According to r2SCAN+rVV10, the (010) surface plane of Al3CoTi4 (#8) (4.5 Å film) has a work function of 3.56 eV. At the DFT-PBEsol level, AlMgZnSbO6 (R3) shows a mean electronic relative permittivity of 4.006, a long-wavelength refractive index (mean over directions) of 2.002 and a birefringence (extraordinary less ordinary index) of -0.014. According to hybrid DFT (HSE06), In5TaTi6 (#65) has a density of states within about 0.4 eV of the Fermi level of 0.670 states/eV per atom, a shear modulus (Hill average) of 47.60 GPa, a Young's modulus (Hill average) of 125.2 GPa and a Poisson's ratio (Hill average) of 0.315. According to DFT (r2SCAN), Lu on the Ba site (Lu_Ba) in NiBa3O4 (#167) (1 in 12) has a substitution energy of -1.08 eV. At the DFT-PBEsol level, Ca4IrZn (C2/c) shows a density of states within about 0.4 eV of the Fermi level of 0.612 states/eV per atom. According to DFT (r2SCAN), vanadium on the Te site in a sheet of Te2SeO7 (1 in 8) has an electron affinity of 6.09 eV. According to r2SCAN+rVV10, the (001) surface of CoPt4Cu5 (P-1) (11.3 Å film) has a density of states within about 0.2 eV of the Fermi level of 0.579 states/eV per atom, a spin polarisation near the Fermi level of -27.87 % and a largest spin moment on one atom of 2.265 μB. At the TASK level, In on the Ti site (In_Ti) in TiSi5C6 (#146) (1 in 4) shows a net spin moment of the cell of 1 μB and a largest spin moment on one atom of 0.140 μB. According to DFT-PBEsol, a neutral Pt vacancy (V_Pt) (site 2 of 2) in Pt4Cr (#12) (30-atom cell) has a mean outward shift of the defect site's first shell of neighbours of -0.052 Å and a largest shift of a host atom of 0.098 Å. According to DFT (r2SCAN), the (001) surface plane of HgPd (#198) (13.0 Å film) has a density of states within about 0.2 eV of the Fermi level of 0.278 states/eV per atom. At the hybrid DFT (HSE06) level, Sb on the Pt site (Sb_Pt) in PtZnSr3O6 (#167) (1 in 4) (remark: doubtful: the run may have ended in a false, metastable or unconverged electronic or spin state) shows a calculated widest gap near the Fermi level of 3.717 eV and a calculated gap between filled and empty levels of 0.000 eV. At the DFT-PBEsol level, the (10-10) surface plane of Zn3S2Te (#186) (10.3 Å film) shows a calculated smallest direct gap of 0.361 eV.